Computed values

At the DFT (r2SCAN) level, TaW$_{4}$Sb$_{4}$ (space group I4/m) shows a G of 68.4 GPa and a Young's modulus of 175 GPa. According to r2SCAN+rVV10, Rb2Sr(TeO3)2 (space group R-3m) has a G of 15 GPa and a Young's modulus of 40 GPa. According to r2SCAN+rVV10, half-Heusler LiInSn (space group F-43m) has a G of 29 GPa and a Young's modulus of 71 GPa. According to r2SCAN+rVV10, CsScF4 (space group P4/mmm) has a G of 23 GPa and a Young's modulus of 59 GPa.